| compound | system | theory | remark | ⁷¹Ga quadrupolar coupling constant C_Q [MHz] |
|---|---|---|---|---|
| amorphous InGaZnO4 of low density (5.24 g/cm³) | Ga atom (bonded to 4 O; 3.34 Å from the defect) at interstitial H (charge +1; as a hydroxyl; nearest metals In at 2.6 Å, Zn at 2.7 Å, Zn at 2.7 Å, Zn at 2.7 Å and Ga at 3.3 Å) | LAK on r²SCAN geometries | such values missed their lab check; a learned potential made the glass | 13.8 |